Simulation summary

Q: What does HSE06 give for C15 CaAl2 (Fd-3m)?
A: The computed bandgap is 0.00 eV.

Task: estimate the PBEsol result for Pb$_{2}$AlTaO$_{6}$ (#225).
Answer: heat of formation -2.28 eV/atom

Task: estimate the optB86b-vdW result for ordered SnSe$_{0.2}$Te$_{0.8}$ (#166) (remark: doubtful: it includes the strain energy of another functional's geometry).
Answer: heat of formation -0.34 eV/atom

Task: estimate the LDA result for NiAlSb (#216).
Answer: N(E) within ~0.2 eV of E$_{F}$ 0.274 states/eV per atom, avg. Fermi velocity v$_{F}$ 6.966 10⁵ m/s, modulus of rigidity (Hill average) 45.60 GPa, Young's modulus E in the Hill approximation 121.5 GPa, second-order elastic constant C$_{11}$ 180.3 GPa and second-order elastic constant C$_{12}$ 91.22 GPa

Task: estimate the PBEsol result for TiFe (#65) (lattice parameters set to MnFe values).
Answer: mean NN distance 2.440 Å and mean bond length between the Ti site and its 12 nearest neighbours 2.451 Å

Q: What does MS1 give for LiHfRhGe (#216)?
A: The electron band mass is 0.52 m₀.

Task: estimate the r²SCAN result for TiMoSi (P4/nmm) (remark: without LO-TO splitting).
Answer: maximum zone-center phonon frequency (no LO-TO splitting) 396 cm^-1

Q: What does PBEsol give for SrIn$_{2}$SnO$_{6}$ (#146)?
A: The second-order elastic constant C$_{44}$ is 50.95 GPa, the Voigt-Reuss-Hill Poisson ratio ν$_{VRH}$ is 0.331, the speed of sound (longitudinal, polycrystalline) is 5.701 km/s, the polycrystalline transverse sound velocity is 2.865 km/s and the elastic Debye temperature θ$_{D}$ is 401.2 K.